formula; case; theory; remark; result
bare Cu(111) slab; "C atom (in C2H5; bonded to 3 H and C; one of 2 alike) of the adsorbed product of the step ZnEt* → Zn* + Et* (earlier: ZnEt2 dissociates at its bond to Et), adsorbed at an areal density of 1.14/nm²"; r2SCAN ΔSCF on r2SCAN+rVV10 geometries; "its lab check passed, but had no case like this; the product may have lower forms"; C 1s BE (vs. EF, one-point calibration to experiment) 284.40 eV
(0001)-oriented α-Al2O3 with its surface hydroxylated to 15.3 bridging OH per nm²; "C atom (in a molecule with no bond to the surface; bonded to 3 H and Si; one of 6 alike) of intact adsorbed SiMe3(NHSiMe3), adsorbed at an areal density of 0.73/nm²"; PBEsol ΔSCF on r2SCAN+rVV10 geometries; its lab check passed, but had no case like this; C 1s core ionization energy (relative to the vacuum level of the surface with no adsorbate, calibrated using one experimental peak) 288.48 eV
bare monoclinic ZrO2(-111); C atom (bonded to 2 H, N and C, and to Zr of the surface) of intact adsorbed Zr(NEtMe)4, coverage 0.75 per nm²; HSE06 ΔSCF on r2SCAN+rVV10 geometries; its lab check passed, but had no case like this; C 1s core ionization energy (relative to the vacuum level of the surface with no adsorbate, calibrated using one experimental peak) 290.80 eV
α-cristobalite SiO2 (101) with silanol number αOH = 4.9 nm⁻² (single silanols); "C atom (in C6H17HfN2S; bonded to 3 H and N; one of 2 alike) of the adsorbed product of the step O-Hf(NEtMe)3* + H2S → O-Hf(NEtMe)2(SH)* + HNEtMe (earlier: Hf(NEtMe)4 binds at O-H and loses NEtMe as HNEtMe), adsorbed at an areal density of 0.61/nm²"; HSE06 ΔSCF on r2SCAN+rVV10 geometries; "its lab check passed, but had no case like this; the product may have lower forms"; C 1s core ionization energy (relative to the vacuum level of the surface with no adsorbate, calibrated using one experimental peak) 290.61 eV
bare Ti(0001) slab; "C atom (in C5H14NSi; bonded to 3 H and N) of reacted SiMe3(NMe2) (split into C5H14NSi (on Ti) and H (on Ti)), adsorbed at an areal density of 0.84/nm²"; PBEsol ΔSCF on r2SCAN+rVV10 geometries; "its lab check passed, but had no case like this; other products may be lower"; C 1s BE (vs. EF, one-point calibration to experiment) 285.81 eV
hydroxylated wurtzite ZnO(10-10) (OH_t 3.0 nm⁻², OH_br 3.0 nm⁻², H2O 3.0 nm⁻²); "C atom (in C4H10AlO; bonded to 3 H and C; one of 2 alike) of the adsorbed product of the step O-H* + AlMe2(OiPr) → O-AlMe(OiPr)* + CH4, adsorbed at an areal density of 0.75/nm²"; HSE06 ΔSCF on r2SCAN+rVV10 geometries; "its lab check passed, but had no case like this; the product may have lower forms"; C 1s core ionization energy (relative to the vacuum level of the surface with no adsorbate, calibrated using one experimental peak) 289.41 eV
clean monoclinic HfO2(-111) surface; C atom (bonded to 2 F and C, and to O of the surface) of intact adsorbed hexafluorobutadiene, adsorbed at an areal density of 0.76/nm²; PBEsol ΔSCF on r2SCAN+rVV10 geometries; "its lab check passed, but had no case like this; at best metastable, as a reacted form is lower"; C 1s core ionization energy (relative to the vacuum level of the surface with no adsorbate, calibrated using one experimental peak) 296.22 eV
pristine (010) facet of β-phase Ga2O3; "C atom (bonded to O and Mo; one of 5 alike) of intact adsorbed Mo(CO)6, adsorbed at an areal density of 0.73/nm²"; PBEsol ΔSCF on r2SCAN+rVV10 geometries; "its lab check passed, but had no case like this; the surface is metastable, as it has a lower form; less sure, as electrons probably drifted into a level that the hole pulls down"; C 1s core ionization energy (relative to the vacuum level of the surface with no adsorbate, calibrated using one experimental peak) 293.30 eV
bare anatase TiO2(101); "C atom (bonded to O and Co; one of 2 alike) of intact adsorbed CoCp(CO)2, coverage 0.86 per nm²"; HSE06 ΔSCF on r2SCAN+rVV10 geometries; "its lab check passed, but had no case like this; less sure, as electrons probably drifted into a level that the hole pulls down"; C 1s core ionization energy (relative to the vacuum level of the surface with no adsorbate, calibrated using one experimental peak) 293.13 eV
pristine (0001) facet of β-phase Si3N4; "C atom (bonded to 3 H and Si; C-Si 1.86 Å) of intact adsorbed SiMe3(NHSiMe3), adsorbed at an areal density of 0.67/nm²"; HSE06 ΔSCF on r2SCAN+rVV10 geometries; "its lab check passed, but had no case like this; the surface is metastable, as it has a lower form; at best metastable, as a reacted form is lower"; C 1s core ionization energy (relative to the vacuum level of the surface with no adsorbate, calibrated using one experimental peak) 289.55 eV
bare W(110) slab; "C atom (bonded to N and 2 C, and to W of the surface; C-N 1.41 Å, C-C 1.42 to 1.45 Å, C-surface W 2.20 Å) of intact adsorbed benzotriazole, adsorbed at an areal density of 0.88/nm²"; PBEsol ΔSCF on r2SCAN+rVV10 geometries; its lab check passed, but had no case like this; C 1s BE (vs. EF, one-point calibration to experiment) 285.57 eV
(2×2) adatom and rest-atom reconstruction of bare Si(111); "C atom (in C2H5S; bonded to 2 H, C and S) of reacted EtSH (split into C2H5S (on Si) and H (on Si)), adsorbed at an areal density of 0.65/nm²"; PBEsol ΔSCF on r2SCAN+rVV10 geometries; "its lab check passed, but had no case like this; the real surface's full reconstruction is left out; other products may be lower"; C 1s core ionization energy (relative to the vacuum level of the surface with no adsorbate, calibrated using one experimental peak) 289.90 eV